Simulation summary

We ran DFT-r2SCAN on Ca2LaF7 in Imm2, #44 and found that its net spin moment is 0.00 Bohr magnetons per atom.
We ran DFT-r2SCAN on K2Cu2TeO6 in C2/m and found that its net spin moment is 0.00 Bohr magnetons per atom.
We ran r2SCAN+U on KNiO2 in P4_12_12, #92 and found that its net spin moment is 0.00 Bohr magnetons per atom.
When CrVBr6 in Fdd2 is calculated with r2SCAN+U, the net spin moment is 0.62 Bohr magnetons per atom.
When Rb2Lu3SbS4 in R-3m, #166 is calculated with DFT-r2SCAN, the net spin moment is 0.00 Bohr magnetons per atom.
When LuNi2RhB2 in Imma, #74 is calculated with DFT-r2SCAN, the net spin moment is 0.00 Bohr magnetons per atom.
We ran DFT-PBE on Ti3Zn2B5 in Cmcm, #63 and found that its net spin moment is 0.00 Bohr magnetons per atom.
When Zr3Os in Cmcm, #63 is calculated with DFT-r2SCAN, the net spin moment is 0.00 Bohr magnetons per atom.
When Cs2CaI2Br2 in I4/mmm, #139 is calculated with HSEsol, the net spin moment is 0.00 Bohr magnetons per atom.
We ran r2SCAN+U on Cs4Rb3Fe2F11 in I4/mmm, #139 (remark: the magnetic order is undecided) and found that its net spin moment is 0.00 Bohr magnetons per atom.
When Na4SiSe2S2 in P2_12_12, #18 is calculated with DFT-PBE, the net spin moment is 0.00 Bohr magnetons per atom.
We ran HSEsol on BaPb2F6 in P-6 and found that its net spin moment is 0.00 Bohr magnetons per atom.